DFT results

With PBEsol, we obtain for Cu on Mo's site at the ⟨100⟩ edge dislocation in Mo [Im-3m] (Burgers vector ⟨100⟩, line along ⟨011⟩, glide plane (011), one defect per 8.9 Å of line) (remark: the same calculation in r2SCAN missed its lab check in other metals) a binding energy to the dislocation (positive = attractive) of 1.66 eV.
Calculations on an O atom (neighbours Ga at 1.95 Å (which has 5 O), In at 2.04 Å (6 O), In at 2.13 Å (6 O)) in non-crystalline InGaZnO4 (non-defective cell, melt-quench realization 8, spectrum broadened by 1 eV, photon energies calibrated using the experimental ZnO peak) with LAK with a full core hole on r2SCAN geometries (remark: not checked against measurements; a learned potential made the glass) yield an O K-edge absorption cross section at the 1st of 2 peaks of 0.91 Mb and a X-ray absorption cross-section σ at the 2nd of 2 O K-edge peaks of 0.96 Mb.